Ba3Sr3ScInIr2O12 (R32) | the study of doping limits (r2SCAN, against HSE06's band edges) | p-type doping limit above the valence-band top: -1.22 eV | n-type doping limit below the conduction-band bottom: 1.91 eV
Sr3GeI2 (C2/m) | the study of doping limits (r2SCAN, against HSE06's band edges) | p-type doping limit above the valence-band top: -0.06 eV | n-type doping limit below the conduction-band bottom: -0.37 eV
InS (R3m) | the study of doping limits (r2SCAN+rVV10, against HSE06's band edges) | p-type doping limit above the valence-band top: 0.08 eV | n-type doping limit below the conduction-band bottom: -0.63 eV
Li2MgSiTe4 (I-4) | the study of doping limits (r2SCAN, against HSE06's band edges) | p-type doping limit above the valence-band top: 0.75 eV | n-type doping limit below the conduction-band bottom: 1.11 eV | lower doping limit: 0.75 eV
CsAgTe (Pmma) | the study of doping limits (r2SCAN, against HSE06's band edges) | p-type doping limit above the valence-band top: 0.26 eV | n-type doping limit below the conduction-band bottom: 0.64 eV | lower doping limit: 0.26 eV
NaSrCaNF2 (P3m1) | the study of doping limits (r2SCAN, against HSE06's band edges) | p-type doping limit above the valence-band top: 0.81 eV | n-type doping limit below the conduction-band bottom: 0.61 eV | lower doping limit: 0.61 eV
NaCaSiTe3 (C2/m) | the study of doping limits (r2SCAN, against HSE06's band edges) | p-type doping limit above the valence-band top: 0.98 eV | n-type doping limit below the conduction-band bottom: 1.12 eV | lower doping limit: 0.98 eV
TlPb3HfNb3O13 (R3) | the study of doping limits (r2SCAN, against HSE06's band edges) | p-type doping limit above the valence-band top: 1.29 eV
Ge3Si3N8 (P-6) | the study of doping limits (r2SCAN, against HSE06's band edges) | p-type doping limit above the valence-band top: 0.15 eV | n-type doping limit below the conduction-band bottom: 0.38 eV
ZnBeGe2N4 (I-4) | the study of doping limits (r2SCAN, against HSE06's band edges) | p-type doping limit above the valence-band top: 1.41 eV | n-type doping limit below the conduction-band bottom: 0.71 eV
CsSrSb (P4/nmm) | the study of doping limits (r2SCAN+rVV10, against HSE06's band edges) | p-type doping limit above the valence-band top: 0.62 eV | n-type doping limit below the conduction-band bottom: -0.51 eV | higher doping limit: 0.62 eV
GeSi7C8 (P63mc) | the study of doping limits (r2SCAN, against HSE06's band edges) | p-type doping limit above the valence-band top: -0.50 eV | n-type doping limit below the conduction-band bottom: -0.88 eV